Calculated properties

CsAg2VS4 [Ama2], elements: metals
functional: r²SCAN+rVV10
lowest formation energy of an AB + BA antisite defect pair: 1.52 eV